Computed values

| Compound | Space group | Theory | Magnetic moment per atom [μB/atom] |
|---|---|---|---|
| Y3FePd12 | P4/mmm | DFT (r2SCAN) | 0.00 |
| AgCrO4 | C2/m | r2SCAN+rVV10 | 0.00 |